Computed values

TlBiF₄ [P-42₁m] | PBEsol (remark: doubtful: it includes the strain energy of another functional's geometry) | ΔH_f: -2.1 eV atom⁻¹
CuAg₃I₄ [P-43m] | r2SCAN (remark: doubtful: it includes the strain energy of another functional's geometry) | energy of mixing ΔE_mix (reference states: CuI and AgI, both in space group F-43m): 4.777 meV atom⁻¹
Pb₂SeTe [Pmc2₁], (110) surface plane, thickness t = 9.5 Å | MACE-MPA-0 (machine-learned potential) | surface formation energy: 0.2 J m-2
Pb3SSeTe [P3m1], In substituting for Pb (next to 3 S and 3 Te), 1 in 12 | PBEsol | theoretical E_LUMO − E_HOMO: 0.000 eV
Fe₂Pt₃Pd₃ [P4mm], Cu on the Fe site (Cu_Fe) (next to 8 Pd and 4 Pt), 25% Cu doping | PBE | lattice parameter a: 3.896 Å | unit-cell edge length c: 7.775 Å | average bond length at the dopant site (12 nearest neighbors): 2.760 Å | lattice volume change on a per-atom basis: -0.350 %
TaW₃GeSi₇ [Cm], Ti on the W site (Ti_W) (site 1 of 3), 16.7% Ti doping | r2SCAN | lattice parameter a: 8.598 Å | unit-cell parameter b: 3.244 Å | unit-cell edge length c: 12.56 Å | average bond length at the dopant site (10 nearest neighbors): 2.634 Å | lattice volume change on a per-atom basis: 0.503 %
LiBiHf₂O₆ [R3], Cd on the Li site (Cd_Li), 1 in every 4 substituted | PBEsol | lattice parameter a: 5.609 Å | unit-cell edge length c: 14.08 Å | average bond length at the dopant site (6 nearest neighbors): 2.390 Å | lattice volume change on a per-atom basis: 0.192 %
rock-salt MgSe [Fm-3m], (001) surface, 8.2 Å film | r2SCAN | IP: 5.6 eV
NbWS4 [R3m], Ta substituting for Nb, 1 in 4 | vdW-DF-cx | density of electronic states g(E) within roughly 0.4 eV on either side of the Fermi level: 0.348 states/eV per atom
NbMoWReS₈ [Pmm2] | rev-vdW-DF2 | ΔH_f: -0.9 eV atom⁻¹
LiGaAsI [R3m], neutral As vacancy, 28-atom cell | PBE (remark: doubtful) | net magnetic moment of the simulation cell (spin only): 0.328 μB | highest spin magnetic moment among all atomic sites: 0.033 μB
LaSi₂TaO₈ [I-4m2], (100) surface plane, thickness t = 6.9 Å | PBE | IP: 7.2 eV
Ce3HfO8 [Pm-3m] | r2SCAN (remark: doubtful: it includes the strain energy of another functional's geometry) | ΔH_f: -3.7 eV atom⁻¹
SiSn [F-43m], (110) surface, 8.6 Å film, hydrogen-capped | PBE | surface energy referenced to the bulk and molecular H₂: 0.284 J m-2
Hf₂ZrSe₄Te₂ [C2/m], 2D form, 1 layer thick | PBE+D3(BJ) | cleavage energy: 0.4 J m-2
Zn₂SSe [R3m], (11-20) surface plane, thickness t = 5.8 Å | PBEsol | electron affinity: 3.7 eV
InAl₃Ga₂N₆ [Cm] | PBEsol | mass per unit volume: 5.034 g/cm3 | mean nearest-neighbour distance: 1.918 Å | lattice parameter a: 16.68 Å | unit-cell parameter b: 3.193 Å | unit-cell edge length c: 5.194 Å | β (conventional cell): 90.16 °
epsilon-Cu₃Sn [Pmmn], (100) surface plane, thickness t = 8.5 Å | PBEsol | mean nearest-neighbour distance: 2.598 Å | film thickness t from the outermost nuclear positions: 6.773 Å | separation of the closest pair of atoms: 2.552 Å
NbTi₃Si₄ [Pmmm], neutral Si antisite on the Nb site (Si_Nb), calculated in a cell of 32 atoms | PBEsol | density of electronic states g(E) within roughly 0.4 eV on either side of the Fermi level: 0.572 states/eV per atom
ZnSiPAs, (11-20) surface slab, film thickness ~8 Å, plane indexed on the ordered lattice, Bi replacing the outermost As atoms | PBEsol | electron affinity: 4.0 eV
AgCuNiSn [Pmn2₁], (100) surface plane, thickness t = 4.3 Å | PBEsol | mean nearest-neighbour distance: 2.532 Å | film thickness t from the outermost nuclear positions: 2.487 Å | separation of the closest pair of atoms: 2.436 Å
Si5CGe4 [R3m], (11-20) surface, 5.6 Å film | LDA | workfunction: 4.8 eV
C [Ia-3], Ga substituting for C, 1 in 32 | LDA | net magnetic moment of the simulation cell (spin only): 0.900 μB | highest spin magnetic moment among all atomic sites: 0.170 μB
6H-ZnS [P63mc], (10-10) surface, 10.9 Å film | SevenNet-0 (machine-learned potential) | surface formation energy: 0.8 J m-2